Calculated properties

the RPA on a reaction (on r²SCAN's orbitals, with some energies from r²SCAN) run on rhombohedral BaSiH₆ (R-3m), reaction: emptying_H2 (remark: from its rivals) finished: average H₂ desorption energy for complete release (RPA) = 0.45 eV per molecule